Relaxed structures from a DFT study of these cases:
- the reaction Sr(py)* + pyridine(g) → Sr(py)2* (py = pyridine) at a top Sr atom (originally bonded to 7 F) on SrF2(111)
- the reaction Sr(py)2* + 2 F* → Sr vacancy + SrF2(py)2(g) (py = pyridine) at a top Sr atom (originally bonded to 7 F) on SrF2(111)
- the reaction Sr* + 2 F* → Sr vacancy + SrF2(g) at a top Sr atom (originally bonded to 7 F) on SrF2(111)
- the reaction Sr* + 2 F* + 2 pyridine(g) → Sr vacancy + SrF2(py)2(g) (py = pyridine) at a top Sr atom (originally bonded to 7 F) on SrF2(111)
- the etch reaction SrF2(s) + 2 pyridine(g) → SrF2(py)2(g) (py = pyridine) of bulk SrF2 (Fm-3m)
- a top Sr atom (originally bonded to 7 F) carrying 1 py (py = pyridine) on SrF2(111)
- a top Sr atom (originally bonded to 7 F) carrying 2 py (py = pyridine) on SrF2(111)

They can include metastable forms and reference structures, such as a clean host or a free molecule. Learned potentials proposed many of the starting structures, and made any amorphous part.

A slab (C10F54H10N2Sr27), relaxed in r2SCAN+rVV10 with the first 18 atoms held:
103
Lattice="12.2258 0 0 6.1129 10.5879 0 0 0 27.5" pbc="T T F"
F 2.039 3.528 6.001
F 6.114 3.528 6.001
F 10.19 3.528 6
F 4.077 7.057 6.001
F 8.152 7.057 6.001
F 12.227 7.057 6.001
F 6.114 10.587 6.001
F 10.19 10.587 6
F 14.265 10.586 6.001
Sr 4.076 2.352 6.808
Sr 8.152 2.352 6.808
Sr 12.227 2.352 6.808
Sr 6.114 5.881 6.809
Sr 10.189 5.881 6.808
Sr 14.265 5.881 6.808
Sr 8.152 9.41 6.808
Sr 12.227 9.41 6.808
Sr 16.302 9.41 6.809
F 2.039 1.171 7.643
F 6.119 1.175 7.649
F 4.074 4.706 7.628
F 12.229 4.705 7.639
F 14.266 8.239 7.638
F 10.184 1.178 7.663
F 8.154 4.7 7.68
F 6.116 8.233 7.664
F 10.186 8.234 7.665
F 4.076 2.348 9.267
F 12.224 2.347 9.273
F 8.155 2.354 9.302
F 6.122 5.878 9.289
F 10.186 5.878 9.289
F 14.262 5.895 9.261
F 8.146 9.402 9.303
F 12.222 9.411 9.285
F 16.312 9.419 9.291
Sr 2.038 1.172 10.114
Sr 6.114 1.173 10.112
Sr 10.186 1.196 10.141
Sr 4.06 4.717 10.077
Sr 12.235 4.711 10.102
Sr 14.267 8.242 10.093
Sr 8.168 4.699 10.193
Sr 6.136 8.214 10.163
Sr 10.164 8.217 10.169
F 2.038 3.519 10.921
F 6.075 3.534 10.928
F 4.097 0.017 10.971
F 12.195 0.02 10.988
F 10.241 3.54 10.979
F 8.151 7.001 11.047
F 12.237 7.065 10.953
F 16.292 7.065 10.952
F 14.27 10.586 10.966
F 3.99 4.709 12.527
F 2.062 1.185 12.56
F 6.178 1.209 12.628
F 12.318 4.717 12.568
F 6.092 8.259 12.631
F 10.216 8.292 12.629
F 14.263 8.263 12.572
F 10.072 1.262 12.712
F 8.161 4.381 12.748
Sr 5.944 3.565 13.35
Sr 4.061 0 13.446
Sr 2.051 3.529 13.419
Sr 12.247 7.088 13.416
Sr 16.284 7.077 13.422
Sr 14.258 10.528 13.41
Sr 6.125 10.569 13.433
Sr 10.381 3.603 13.495
Sr 8.133 7.06 13.743
F 10.295 5.901 14.044
F 5.977 5.822 14.072
F 12.323 2.293 14.193
F 4.048 2.35 14.264
F 14.272 5.901 14.254
F 12.256 9.435 14.302
F 16.269 9.438 14.261
F 8.147 9.522 14.255
H 8.029 4.143 15.133
N 7.521 2.136 15.424
C 7.632 3.411 15.832
F 8.158 6.511 15.944
H 6.88 0.236 15.974
C 7.015 1.261 16.312
N 10.674 3.704 16.271
H 11.496 1.822 16.384
H 9.836 5.603 16.381
C 10.358 4.826 16.939
C 11.237 2.704 16.959
C 7.243 3.872 17.081
H 7.356 4.935 17.268
C 6.637 1.618 17.596
C 6.747 2.948 17.987
H 6.246 0.863 18.266
C 11.506 2.768 18.317
C 10.61 4.979 18.297
H 11.956 1.921 18.821
H 10.332 5.906 18.784
H 6.44 3.256 18.98
C 11.192 3.936 19.001
H 11.395 4.025 20.062

A slab (C10F54H10N2Sr27), relaxed in r2SCAN+rVV10 with the first 18 atoms held:
103
Lattice="12.2258 0 0 6.1129 10.5879 0 0 0 27.5" pbc="T T F"
F 2.039 3.528 6.001
F 6.114 3.528 6.001
F 10.19 3.528 6
F 4.077 7.057 6.001
F 8.152 7.057 6.001
F 12.227 7.057 6.001
F 6.114 10.587 6.001
F 10.19 10.587 6
F 14.265 10.586 6.001
Sr 4.076 2.352 6.808
Sr 8.152 2.352 6.808
Sr 12.227 2.352 6.808
Sr 6.114 5.881 6.809
Sr 10.189 5.881 6.808
Sr 14.265 5.881 6.808
Sr 8.152 9.41 6.808
Sr 12.227 9.41 6.808
Sr 16.302 9.41 6.809
F 2.04 1.171 7.644
F 4.073 4.707 7.627
F 12.227 4.704 7.643
F 14.266 8.238 7.635
F 6.12 1.176 7.653
F 10.184 1.177 7.66
F 8.153 4.699 7.681
F 6.116 8.233 7.662
F 10.187 8.234 7.664
F 4.078 2.349 9.266
F 12.226 2.346 9.274
F 8.154 2.356 9.303
F 6.119 5.874 9.288
F 10.184 5.878 9.292
F 14.257 5.891 9.261
F 8.153 9.403 9.303
F 12.221 9.414 9.284
F 16.308 9.416 9.289
Sr 2.044 1.172 10.116
Sr 6.117 1.18 10.115
Sr 10.192 1.193 10.138
Sr 4.055 4.717 10.076
Sr 12.226 4.706 10.113
Sr 14.264 8.235 10.087
Sr 8.168 4.699 10.198
Sr 6.133 8.212 10.156
Sr 10.166 8.22 10.17
F 2.037 3.518 10.924
F 6.065 3.536 10.937
F 16.291 7.06 10.949
F 4.113 0.032 10.984
F 12.209 0.01 10.974
F 10.231 3.534 10.993
F 8.145 7.008 11.042
F 12.237 7.063 10.954
F 14.261 10.583 10.956
F 3.984 4.709 12.53
F 2.065 1.184 12.564
F 12.312 4.701 12.576
F 6.075 8.252 12.628
F 10.212 8.311 12.621
F 14.27 8.255 12.564
F 6.215 1.246 12.674
F 10.106 1.219 12.673
F 8.133 4.395 12.742
Sr 2.035 3.527 13.421
Sr 5.934 3.586 13.353
Sr 12.239 7.082 13.415
Sr 16.274 7.074 13.425
Sr 14.264 10.515 13.385
Sr 6.125 10.563 13.42
Sr 4.07 0.002 13.458
Sr 10.353 3.584 13.524
Sr 8.121 7.068 13.716
F 10.256 5.912 13.939
F 5.963 5.824 14.098
F 12.31 2.265 14.193
F 4.05 2.359 14.271
F 14.267 5.897 14.253
F 12.266 9.439 14.266
F 16.262 9.435 14.3
F 8.147 9.521 14.254
H 7.79 4.282 15.155
N 8.448 2.3 15.359
C 8.008 3.471 15.849
H 9.263 0.452 15.867
F 8.164 6.469 15.909
N 11.136 4.122 16.233
C 8.842 1.378 16.256
H 9.975 5.845 16.286
H 12.288 2.431 16.403
C 10.693 5.237 16.837
C 11.951 3.318 16.929
C 7.907 3.758 17.202
H 7.59 4.756 17.477
C 8.776 1.575 17.626
C 8.289 2.783 18.11
C 11.063 5.582 18.133
C 12.36 3.583 18.228
H 9.116 0.795 18.295
H 10.672 6.493 18.568
H 13.021 2.893 18.738
C 11.912 4.745 18.841
H 8.238 2.968 19.176
H 12.217 4.989 19.852

A slab (C10F54H10N2Sr27), relaxed in r2SCAN+rVV10 with the first 18 atoms held:
103
Lattice="12.2258 0 0 6.1129 10.5879 0 0 0 27.5" pbc="T T F"
F 2.039 3.528 6.001
F 6.114 3.528 6.001
F 10.19 3.528 6
F 4.077 7.057 6.001
F 8.152 7.057 6.001
F 12.227 7.057 6.001
F 6.114 10.587 6.001
F 10.19 10.587 6
F 14.265 10.586 6.001
Sr 4.076 2.352 6.808
Sr 8.152 2.352 6.808
Sr 12.227 2.352 6.808
Sr 6.114 5.881 6.809
Sr 10.189 5.881 6.808
Sr 14.265 5.881 6.808
Sr 8.152 9.41 6.808
Sr 12.227 9.41 6.808
Sr 16.302 9.41 6.809
F 2.04 1.171 7.644
F 4.073 4.707 7.628
F 12.227 4.704 7.642
F 14.266 8.237 7.635
F 6.12 1.176 7.654
F 10.184 1.177 7.66
F 8.154 4.7 7.681
F 6.116 8.233 7.662
F 10.187 8.234 7.663
F 4.079 2.35 9.266
F 12.226 2.347 9.274
F 8.154 2.356 9.304
F 6.12 5.874 9.287
F 10.185 5.879 9.291
F 14.258 5.89 9.261
F 8.152 9.405 9.302
F 12.221 9.414 9.284
F 16.308 9.416 9.289
Sr 2.043 1.172 10.115
Sr 6.117 1.18 10.116
Sr 10.19 1.194 10.138
Sr 4.057 4.716 10.077
Sr 12.228 4.707 10.111
Sr 14.265 8.235 10.088
Sr 8.168 4.701 10.197
Sr 6.133 8.212 10.155
Sr 10.167 8.221 10.169
F 2.039 3.518 10.925
F 6.066 3.535 10.94
F 16.29 7.059 10.949
F 4.113 0.033 10.983
F 12.208 0.011 10.975
F 10.232 3.535 10.992
F 8.145 7.01 11.04
F 12.238 7.064 10.953
F 14.261 10.581 10.956
F 3.989 4.709 12.533
F 2.067 1.184 12.564
F 12.316 4.702 12.573
F 6.075 8.25 12.627
F 10.214 8.315 12.619
F 14.27 8.253 12.564
F 6.215 1.244 12.674
F 10.1 1.221 12.676
F 8.132 4.402 12.74
Sr 2.038 3.527 13.42
Sr 5.941 3.584 13.358
Sr 12.241 7.081 13.415
Sr 16.275 7.071 13.426
Sr 14.262 10.512 13.386
Sr 6.126 10.561 13.419
Sr 4.069 0.002 13.458
Sr 10.355 3.587 13.517
Sr 8.121 7.068 13.711
F 10.252 5.914 13.919
F 5.965 5.824 14.109
F 12.308 2.263 14.185
F 4.052 2.36 14.274
F 14.267 5.896 14.256
F 12.266 9.438 14.268
F 16.263 9.435 14.299
F 8.146 9.522 14.253
H 7.765 4.305 15.187
N 8.454 2.33 15.359
H 9.312 0.49 15.831
C 8.025 3.497 15.869
F 8.184 6.482 15.909
C 8.9 1.414 16.238
N 11.196 4.174 16.205
H 9.988 5.866 16.267
H 12.404 2.522 16.367
C 10.749 5.293 16.799
C 12.07 3.417 16.881
C 7.986 3.784 17.225
H 7.674 4.779 17.516
C 8.895 1.61 17.609
C 8.42 2.814 18.115
C 12.539 3.735 18.147
C 11.173 5.688 18.063
H 9.275 0.834 18.261
H 10.775 6.599 18.491
H 13.247 3.082 18.641
C 12.085 4.901 18.75
H 8.418 3 19.182
H 12.435 5.186 19.736

A slab (C10F54H10N2Sr27), relaxed in r2SCAN+rVV10 with the first 18 atoms held:
103
Lattice="12.2258 0 0 6.1129 10.5879 0 0 0 27.5" pbc="T T F"
F 2.039 3.528 6.001
F 6.114 3.528 6.001
F 10.19 3.528 6
F 4.077 7.057 6.001
F 8.152 7.057 6.001
F 12.227 7.057 6.001
F 6.114 10.587 6.001
F 10.19 10.587 6
F 14.265 10.586 6.001
Sr 4.076 2.352 6.808
Sr 8.152 2.352 6.808
Sr 12.227 2.352 6.808
Sr 6.114 5.881 6.809
Sr 10.189 5.881 6.808
Sr 14.265 5.881 6.808
Sr 8.152 9.41 6.808
Sr 12.227 9.41 6.808
Sr 16.302 9.41 6.809
F 2.04 1.176 7.649
F 6.113 8.232 7.644
F 10.19 8.235 7.645
F 14.266 8.232 7.644
F 6.113 1.176 7.652
F 10.19 1.179 7.66
F 4.077 4.705 7.652
F 8.153 4.703 7.658
F 12.225 4.703 7.663
F 4.078 2.356 9.284
F 8.153 2.355 9.287
F 12.228 2.354 9.288
F 6.117 5.875 9.287
F 10.19 5.88 9.286
F 14.262 5.873 9.287
F 8.151 9.41 9.279
F 12.23 9.412 9.28
F 16.302 9.416 9.283
Sr 2.042 1.178 10.121
Sr 6.115 1.183 10.127
Sr 4.078 4.7 10.131
Sr 8.167 4.693 10.147
Sr 6.109 8.231 10.108
Sr 10.19 8.237 10.114
Sr 14.268 8.231 10.107
Sr 10.19 1.199 10.151
Sr 12.211 4.693 10.155
F 4.082 0.002 10.958
F 6.12 3.533 10.992
F 10.19 3.534 11.025
F 14.26 3.527 10.984
F 4.073 7.054 10.962
F 8.149 7.057 10.958
F 12.229 7.056 10.961
F 6.116 10.586 10.956
F 14.266 10.584 10.957
F 2.066 1.156 12.593
F 6.106 1.175 12.603
F 10.189 1.18 12.635
F 4.073 4.694 12.614
F 8.165 4.702 12.635
F 6.103 8.236 12.579
F 14.268 8.229 12.583
F 10.188 8.262 12.58
F 12.215 4.705 12.655
Sr 4.082 0.002 13.437
Sr 8.132 7.06 13.409
Sr 12.237 7.072 13.414
Sr 16.29 7.056 13.432
Sr 6.119 10.569 13.41
Sr 14.27 10.568 13.413
Sr 2.039 3.521 13.452
Sr 6.136 3.544 13.473
Sr 10.176 3.563 13.644
F 12.288 2.268 14.22
F 6.074 5.922 14.23
F 8.126 2.251 14.263
F 4.088 2.351 14.297
F 14.259 5.89 14.278
F 10.195 6.022 14.26
F 8.153 9.394 14.29
F 12.231 9.407 14.279
F 16.307 9.402 14.28
N 8.064 4.594 16.139
H 8.629 6.575 16.169
H 7.477 2.641 16.327
N 11.141 3.856 16.32
H 10.999 5.897 16.302
H 11.373 1.823 16.509
C 8.113 5.793 16.72
C 7.481 3.607 16.824
C 11.33 5.048 16.892
C 11.516 2.775 17.008
C 7.589 6.064 17.976
C 6.925 3.777 18.087
C 11.901 5.21 18.147
C 12.078 2.835 18.276
H 7.663 7.061 18.39
H 6.464 2.938 18.592
H 12.042 6.203 18.556
C 6.978 5.032 18.674
H 12.356 1.923 18.789
C 12.28 4.08 18.855
H 6.553 5.203 19.656
H 12.73 4.166 19.838

A slab (C10F54H10N2Sr27), relaxed in r2SCAN+rVV10 with the first 18 atoms held:
103
Lattice="12.2258 0 0 6.1129 10.5879 0 0 0 27.5" pbc="T T F"
F 2.039 3.528 6.001
F 6.114 3.528 6.001
F 10.19 3.528 6
F 4.077 7.057 6.001
F 8.152 7.057 6.001
F 12.227 7.057 6.001
F 6.114 10.587 6.001
F 10.19 10.587 6
F 14.265 10.586 6.001
Sr 4.076 2.352 6.808
Sr 8.152 2.352 6.808
Sr 12.227 2.352 6.808
Sr 6.114 5.881 6.809
Sr 10.189 5.881 6.808
Sr 14.265 5.881 6.808
Sr 8.152 9.41 6.808
Sr 12.227 9.41 6.808
Sr 16.302 9.41 6.809
F 2.04 1.175 7.646
F 4.076 4.706 7.643
F 6.112 8.233 7.643
F 14.265 8.233 7.649
F 6.115 1.175 7.651
F 10.189 1.178 7.661
F 8.155 4.703 7.662
F 12.225 4.703 7.661
F 10.19 8.234 7.651
F 4.078 2.353 9.279
F 8.156 2.353 9.29
F 12.225 2.353 9.288
F 6.12 5.877 9.285
F 10.191 5.878 9.289
F 14.256 5.881 9.286
F 8.151 9.409 9.279
F 12.229 9.409 9.282
F 16.297 9.418 9.287
Sr 2.041 1.174 10.116
Sr 6.116 1.175 10.124
Sr 4.077 4.708 10.105
Sr 6.11 8.232 10.105
Sr 10.191 8.232 10.125
Sr 14.259 8.237 10.123
Sr 10.187 1.197 10.154
Sr 8.175 4.692 10.159
Sr 12.207 4.696 10.154
F 8.151 0.004 10.981
F 2.04 3.531 10.957
F 6.112 3.527 10.961
F 10.197 3.525 11.043
F 8.152 7.06 10.96
F 12.221 7.055 10.983
F 16.296 7.06 10.953
F 6.113 10.585 10.956
F 10.196 10.584 10.959
F 2.074 1.156 12.578
F 6.095 1.166 12.605
F 10.187 1.182 12.649
F 4.082 4.71 12.577
F 8.151 4.705 12.638
F 12.222 4.705 12.647
F 6.111 8.225 12.576
F 14.241 8.243 12.601
F 10.188 8.257 12.605
Sr 4.076 0 13.442
Sr 8.154 0.004 13.448
Sr 2.06 3.543 13.407
Sr 6.103 3.545 13.42
Sr 8.129 7.061 13.417
Sr 16.294 7.059 13.416
Sr 6.112 10.561 13.407
Sr 12.222 7.053 13.453
Sr 10.241 3.503 13.675
F 12.35 2.278 14.188
F 8.064 2.376 14.239
F 14.292 5.899 14.241
F 10.121 5.951 14.238
F 16.299 9.377 14.222
F 4.069 2.362 14.297
F 6.09 5.894 14.28
F 8.14 9.412 14.299
F 12.225 9.413 14.323
H 13.269 3.013 16.12
N 11.994 4.617 16.144
H 12.182 1.151 16.207
N 10.146 1.388 16.178
H 8.099 1.46 16.278
H 10.842 6.304 16.311
C 11.243 0.721 16.544
C 13.115 4.005 16.534
C 8.972 0.892 16.584
C 11.761 5.834 16.645
C 17.337 10.135 17.285
C 14.961 10.308 17.321
C 14.044 4.569 17.397
C 12.628 6.482 17.517
H 6.04 9.635 17.531
H 13.977 9.948 17.598
H 2.718 4.025 17.656
C 16.111 9.617 17.674
C 13.797 5.839 17.897
H 12.384 7.473 17.882
H 16.054 8.694 18.238
H 14.499 6.314 18.571

A slab (C10F54H10N2Sr27), relaxed in r2SCAN+rVV10 with the first 18 atoms held:
103
Lattice="12.2258 0 0 6.1129 10.5879 0 0 0 27.5" pbc="T T F"
F 2.039 3.528 6.001
F 6.114 3.528 6.001
F 10.19 3.528 6
F 4.077 7.057 6.001
F 8.152 7.057 6.001
F 12.227 7.057 6.001
F 6.114 10.587 6.001
F 10.19 10.587 6
F 14.265 10.586 6.001
Sr 4.076 2.352 6.808
Sr 8.152 2.352 6.808
Sr 12.227 2.352 6.808
Sr 6.114 5.881 6.809
Sr 10.189 5.881 6.808
Sr 14.265 5.881 6.808
Sr 8.152 9.41 6.808
Sr 12.227 9.41 6.808
Sr 16.302 9.41 6.809
F 2.04 1.175 7.646
F 4.076 4.706 7.643
F 6.112 8.233 7.642
F 14.265 8.233 7.649
F 6.115 1.175 7.651
F 10.19 1.178 7.661
F 8.154 4.703 7.662
F 12.225 4.703 7.661
F 10.19 8.234 7.651
F 4.078 2.352 9.278
F 8.156 2.352 9.289
F 12.225 2.353 9.288
F 6.12 5.877 9.285
F 10.191 5.877 9.289
F 14.256 5.881 9.286
F 8.152 9.409 9.279
F 12.229 9.409 9.282
F 16.298 9.417 9.287
Sr 2.042 1.174 10.115
Sr 6.117 1.175 10.124
Sr 4.077 4.708 10.105
Sr 6.111 8.231 10.104
Sr 10.192 8.232 10.125
Sr 14.258 8.236 10.123
Sr 10.188 1.197 10.154
Sr 8.175 4.691 10.159
Sr 12.208 4.696 10.155
F 8.152 0.004 10.979
F 2.04 3.531 10.958
F 6.112 3.527 10.96
F 10.198 3.525 11.043
F 8.152 7.059 10.96
F 12.222 7.055 10.985
F 16.296 7.059 10.953
F 6.113 10.585 10.955
F 10.197 10.583 10.959
F 2.076 1.155 12.578
F 6.095 1.168 12.604
F 10.188 1.182 12.646
F 4.081 4.709 12.578
F 8.152 4.704 12.638
F 12.223 4.706 12.649
F 6.112 8.223 12.575
F 14.241 8.243 12.601
F 10.188 8.257 12.606
Sr 4.077 0 13.441
Sr 8.155 0.006 13.447
Sr 2.06 3.542 13.409
Sr 6.103 3.545 13.42
Sr 8.129 7.06 13.417
Sr 16.293 7.058 13.416
Sr 6.113 10.56 13.404
Sr 12.223 7.053 13.457
Sr 10.24 3.502 13.673
F 12.349 2.275 14.18
F 8.063 2.375 14.238
F 14.29 5.9 14.249
F 10.122 5.951 14.242
F 16.301 9.376 14.22
F 4.07 2.362 14.301
F 6.089 5.894 14.28
F 8.14 9.412 14.297
F 12.229 9.417 14.321
H 13.273 2.989 16.105
N 11.987 4.585 16.143
H 12.178 1.163 16.199
N 10.141 1.385 16.174
H 8.094 1.441 16.279
H 10.828 6.266 16.322
C 11.244 0.727 16.539
C 13.112 3.977 16.528
C 8.972 0.88 16.583
C 11.748 5.797 16.655
C 17.349 10.141 17.281
C 14.971 10.296 17.322
C 14.039 4.539 17.395
C 12.611 6.442 17.532
H 6.056 9.649 17.524
H 2.717 3.998 17.646
H 13.992 9.928 17.603
C 16.128 9.615 17.673
C 13.784 5.802 17.906
H 12.362 7.427 17.905
H 16.078 8.692 18.239
H 14.485 6.276 18.582

A molecule (C10F2H10N2Sr), relaxed in r2SCAN+rVV10:
25
C10F2H10N2Sr
Sr -0.15 -1.999 -0.256
F 1.169 -3.087 1.121
F -1.582 -2.489 -1.846
N -2.09 -0.36 0.618
C -2.204 0.463 1.667
C -3.331 1.231 1.907
C -4.395 1.143 1.018
C -4.287 0.291 -0.071
C -3.121 -0.444 -0.238
H -1.354 0.503 2.341
H -3.372 1.881 2.771
H -5.292 1.73 1.175
H -5.092 0.19 -0.787
H -2.976 -1.134 -1.069
N 2.025 -0.497 -0.724
C 3.019 -0.946 0.06
C 4.283 -0.372 0.057
C 4.533 0.703 -0.783
C 3.508 1.169 -1.596
C 2.276 0.54 -1.532
H 2.76 -1.796 0.691
H 5.053 -0.769 0.706
H 5.509 1.171 -0.806
H 3.657 2.004 -2.269
H 1.452 0.875 -2.155
